First-principles data

CdSc2O [R3m] by DFT (PBEsol) => resistivity–mean free path product in the basal plane 13.61 10⁻¹⁶ Ω m², ρ_0λ along c 34.42 10⁻¹⁶ Ω m²